Computed values

| Compound | System | Functional | Remark | Result |
|---|---|---|---|---|
| otherwise hydrogen-terminated Si(001) 2x1 surface | reaction SnH4(g) → SnH3* + H* (dissociative adsorption) at the two atoms of one dimer (bare Si and bare Si), 2.36 nm² cell | transition-state theory on HSE06-D3(BJ)//r²SCAN+rVV10 with a CCSD(T) cluster correction | r2SCAN+rVV10 missed its lab check on barriers; a lower path may exist | log10 of the reaction rate per free site in s⁻¹ from the gas at 1 Torr and 800 °C 4.3; log10 of the reaction rate per free site in s⁻¹ from the gas at 1 Torr and 1000 °C 4.1 |
| α-cristobalite SiO2(101) with 4.9 single silanols per nm² | reaction O-SiMe3* + WF6 → O-WF5* + SiMe3F (inhibitor's displacement; following O-H* + SiMe3(NMe2) → O-SiMe3* + HNMe2; the grafted Si is bonded to one O of the surface), 1.63 nm² cell | transition-state theory on ωB97M-V//r²SCAN+rVV10 | not checked against measurements; a higher saddle may lie on the way | log10 of the reaction rate per free site in s⁻¹ from the gas at 1 Torr and 100 °C -18.5; log10 of the reaction rate per free site in s⁻¹ from the gas at 1 Torr and 200 °C -14.8; log10 of the reaction rate per free site in s⁻¹ from the gas at 1 Torr and 300 °C -12.4; log10 of the reaction rate per free site in s⁻¹ from the gas at 1 Torr and 400 °C -10.6; log10 of the rate constant in s⁻¹ from the adsorbed state at 100 °C -12.5; log10 of the rate constant in s⁻¹ from the adsorbed state at 200 °C -7.8 |